Calculated properties

- Ga₂TeSe [R3m, no. 160], nanosheet, 3 layers thick: PBE+D3(BJ) (remark: doubtful) E_vac − E_VBM 4.5 eV
- indium monophosphide, film with its surfaces parallel to the (101̄0) planes, roughly 10 Å in thickness, outermost P sites occupied by N: DFT-LDA theoretical band gap 0.0 eV
- TiCrBr3Cl3, sheet: DFT-LDA (remark: doubtful: it includes the strain energy of another functional's geometry) E_mix (reference: TiCrCl₆ and TiCrBr₆ sheets of the same type) -4.232 meV per atom
- wurtzite indium monoantimonide, (112̄0) facet, 4.6 Å thin film: PET-OMAD-S (machine-learned potential) surface energy γ 0.4 J/m^2
- carbon, nanosheet: DFT (PBEsol) (remark: doubtful) electron work function 4.3 eV
- O3-NaTiO₂ [R3̄m, no. 166]: DFT-LDA electronic DOS in a window of about ±0.4 eV centered on the Fermi energy 0.500 states/eV per atom
- zinc-blende aluminium antimonide, (110) facet, 8.7 Å thin film: PET-OMAD-S (machine-learned potential) surface energy γ 0.6 J/m^2
- vanadium(IV) fluoride, nanosheet: HSE06 hybrid DFT (remark: doubtful) theoretical maximum bandgap in the neighbourhood of the Fermi energy 3.641 eV